First-principles data

## SrNb2O6 (Pbam)
DFT-r2SCAN results
D_calc: 5.097 g/cm³
average distance from each atom to its closest neighbor: 1.972 Å
a: 5.871 Å
lattice constant b: 10.65 Å
c-axis lattice parameter: 3.848 Å
mean separation ⟨d⟩ between strontium and its 10 closest neighbors: 2.761 Å
measured: SrNb2O6 (monoclinic, P21/c): density = 5.11 g/cm³ (298 K)

## Ag2Ga2Te3Se (Fmm2)
DFT-r2SCAN results
D_calc: 5.820 g/cm³
average distance from each atom to its closest neighbor: 2.583 Å
a: 8.407 Å
lattice constant b: 8.553 Å
c-axis lattice parameter: 12.97 Å
mean separation ⟨d⟩ between tellurium and its 4 closest neighbors: 2.711 Å

## FeRuGa (Pm)
DFT-r2SCAN results
D_calc: 9.355 g/cm³
average distance from each atom to its closest neighbor: 2.580 Å
mean separation ⟨d⟩ between iron and its 10 closest neighbors: 2.628 Å
mean separation ⟨d⟩ between ruthenium and its 10 closest neighbors: 2.628 Å

## La4B2O4N (Cm)
DFT-PBEsol results
D_calc: 7.002 g/cm³
average distance from each atom to its closest neighbor: 1.932 Å
a: 12.26 Å
lattice constant b: 3.677 Å
c-axis lattice parameter: 9.033 Å
β angle of the conventional unit cell: 130.2 deg

## Sr3CaAg8Al8 (I4mm)
DFT-r2SCAN results
D_calc: 5.296 g/cm³
average distance from each atom to its closest neighbor: 2.779 Å
mean separation ⟨d⟩ between strontium and its 16 closest neighbors: 3.480 Å
mean separation ⟨d⟩ between calcium and its 16 closest neighbors: 3.437 Å

## PbCu2O3 (Cmmm)
DFT-r2SCAN results
D_calc: 7.727 g/cm³
average distance from each atom to its closest neighbor: 2.027 Å
mean separation ⟨d⟩ between lead and its 8 closest neighbors: 2.682 Å

## In6Ga2PNAs6 (P1)
DFT-r2SCAN results
D_calc: 5.531 g/cm³
average distance from each atom to its closest neighbor: 2.395 Å
a: 7.136 Å
lattice constant b: 8.251 Å
c-axis lattice parameter: 8.253 Å
mean separation ⟨d⟩ between nitrogen and its 4 closest neighbors: 2.216 Å

## Cs4Ca2Cl4IBr3 (Amm2)
DFT-HSE06 results
D_calc: 3.364 g/cm³
average distance from each atom to its closest neighbor: 3.079 Å
a: 7.718 Å
lattice constant b: 7.720 Å
c-axis lattice parameter: 18.56 Å
average I nearest-neighbor distance: 3.170 Å

## Ba2CaMgCd2P2As2 (Cm)
DFT-r2SCAN results
D_calc: 4.882 g/cm³
average distance from each atom to its closest neighbor: 2.801 Å
a: 17.70 Å
lattice constant b: 4.330 Å
c-axis lattice parameter: 6.886 Å
β angle of the conventional unit cell: 90.74 deg

## Sr8S2TeSe5 (Immm)
DFT-HSE06 results
D_calc: 4.341 g/cm³
average distance from each atom to its closest neighbor: 3.093 Å
a: 8.858 Å
lattice constant b: 8.869 Å
c-axis lattice parameter: 12.54 Å
mean separation ⟨d⟩ between selenium and its 6 closest neighbors: 3.142 Å

## MgZnSiO4 (P2/m)
DFT-PBEsol results
D_calc: 4.782 g/cm³
average distance from each atom to its closest neighbor: 1.862 Å
a: 4.966 Å
lattice constant b: 2.800 Å
c-axis lattice parameter: 9.079 Å
β angle of the conventional unit cell: 90.46 deg

## Pt4Cu3AgBi8 (P-3m1)
DFT-r2SCAN results
D_calc: 12.47 g/cm³
average distance from each atom to its closest neighbor: 2.770 Å
a: 8.841 Å
c-axis lattice parameter: 5.413 Å
mean separation ⟨d⟩ between silver and its 8 closest neighbors: 2.912 Å
mean separation ⟨d⟩ between copper and its 8 closest neighbors: 2.861 Å